DFT results

| crystal | symmetry | case | theory | remark | result |
|---|---|---|---|---|---|
| orthorhombic GaIr3La4 | Pmm2 | substitutional Fe on the Ir site (site 2 of 3), site fraction 1/12 | MACE-MPA-0 (machine-learned potential) | - | ΔE_sub 1.77 eV |
| tetragonal Pt3RhRu4(110) slab | P4mm | thickness t = 3.8 Å | HSE06 | - | theoretical band gap Eg 0.00 eV |
| hexagonal Sn3Ti5 | P6_3/mcm | substitutional Au on the Sn site, site fraction 1/12 | PBEsol | - | ΔE_sub 0.37 eV |
| trigonal PoSbBr | P3m1 | - | LDA | - | arithmetic mean of the Voigt and Reuss shear moduli 18.78 GPa; isotropic Young's modulus in the Voigt–Reuss–Hill (VRH) scheme 47.92 GPa; C11 66.49 GPa; C12 20.35 GPa; C13 25.07 GPa; C33 48.91 GPa |
| orthorhombic AuPt5Ca6(001) slab | Immm | thickness t = 14.7 Å | HSE06 | - | WF 2.94 eV |
| cubic SnRuMnTi | F-43m | - | MACE-MPA-0 (machine-learned potential) | - | polycrystalline longitudinal sound velocity 5.670 km/s; speed of sound (shear waves, polycrystal) 3.144 km/s; Debye temperature derived from elastic moduli 420.4 K |
| monoclinic CaSrBa2S4 | P2/m | substitutional P on the S site (next to 3 Ba, 1 Ca and 2 Sr), site fraction 1/16 | r2SCAN+D4 | - | total magnetic moment per cell 1 μ_B; maximum local spin moment 0.636 μ_B |
| tetragonal Sc6C2Bi3(101) slab | I4/mmm | thickness t = 13.0 Å | HSE12s | - | theoretical band gap Eg 0.00 eV |
| orthorhombic In5SbP2S3 | Pmm2 | - | HSE06 | - | theoretical band gap Eg 0.80 eV |
| orthorhombic Al2Cu4TiSc | Fddd | - | r²SCAN | - | lattice parameter along the a axis 8.578 Å; lattice parameter b 8.583 Å; c-axis lattice parameter 12.13 Å |
| monoclinic MoWS2Te2 | Pm | two-dimensional (2D) nanosheet, 2-layer stack | r2SCAN+D3(BJ) | - | theoretical band gap Eg 0.00 eV |
| monoclinic Al3In5As2Sb6 | Pm | substitutional Te on the As site (next to 3 Al and 1 In), site fraction 1/4 | r²SCAN | - | lattice parameter along the a axis 9.088 Å; lattice parameter b 4.491 Å; c-axis lattice parameter 12.51 Å; average bond length at the dopant site (4 nearest neighbors) 2.847 Å; change in average atomic volume 2.479 % |
| orthorhombic Ir6VTi5(001) slab | Immm | thickness t = 6.1 Å | r²SCAN | - | γ_surf 2.64 J/m^2 |
| CrRu8 | I4/mmm | - | WC | - | average DOS within approximately ±0.4 eV of the Fermi level 1.151 states/eV per atom |
| monoclinic AuBa2N2 | C2/c | - | r²SCAN | - | enthalpy of formation -0.69 eV/atom |
| K2MnI5 | I4mm | (100) surface, 8.3 Å film | r2SCAN+rVV10 | - | maximum local spin moment 4.119 μ_B |
| trigonal In4NP3(11-20) slab | P3m1 | thickness t = 10.0 Å | HSE06 | - | electron affinity χ 4.32 eV |
| rhombohedral CoFeLa2O6(11-20) slab | R-3 | thickness t = 5.4 Å | HSE12 | - | theoretical band gap Eg 2.96 eV |
| GaAl2BP4 | P3m1 | (11-20) surface, 5.5 Å film | r²SCAN | - | theoretical minimum vertical band gap 0.640 eV |
| LiSrBi | P4/nmm | (100) surface, 7.2 Å film | PBEsol | - | ionization energy 3.09 eV |
| hexagonal In3CuPt2La3 | P-62m | - | SevenNet-l3i5 (machine-learned potential) | - | incompressibility 78 GPa |
| hexagonal GaPtSr | P6_3/mmc | substitutional Cd on the Ga site, site fraction 1/8 | r²SCAN | - | ΔE_sub 0.69 eV |
| rhombohedral Ca2SCl2 | R-3m | - | LDA | - | harmonic mean of the directional hole effective masses 0.946 m₀ |
| MoSi2-type PdTi2 | - | substitutional vanadium on the Ti site, site fraction 1/18 | r2SCAN+rVV10 | - | average DOS within approximately ±0.4 eV of the Fermi level 0.727 states/eV per atom |
| tetragonal NiMn3(100) slab | I4/mmm | thickness t = 8.7 Å | PBEsol | doubtful | WF 4.57 eV |
| pyrite-type SiN2 | - | - | TASK | - | theoretical maximum gap around the Fermi energy 6.287 eV; theoretical occupied-unoccupied gap 6.287 eV |
| monoclinic gallium(II) iodide(100) slab | C2 | thickness t = 16.5 Å | HSE06 | - | γ_surf 0.03 J/m^2 |
| monoclinic InBa2SbSe5 | P2_1 | - | r²SCAN | - | lattice parameter along the a axis 4.322 Å; lattice parameter b 13.26 Å; c-axis lattice parameter 9.848 Å |
| Rb2Cd2SSe2 | C2/m | (110) surface, 4.1 Å film | AM05 | doubtful: it includes the strain energy of another functional's geometry | γ_surf 0.27 J/m^2 |
| W3MoS7Se | Pm | Cl substituting for S (site 6 of 7), 1 in 28 | r2SCAN+SOC | doubtful: it includes the strain energy of another functional's geometry | ΔE_sub 1.63 eV |
| full-Heusler BiAuSr2(110) slab | - | thickness t = 5.6 Å | HSE12s | - | theoretical minimum vertical band gap 0.881 eV |
| orthorhombic Hf2AgLiSc2Se8 | Imm2 | - | PET-MAD-S 1.6 (machine-learned potential) | - | speed of sound (shear waves, polycrystal) 1.879 km/s; Debye temperature derived from elastic moduli 215.8 K |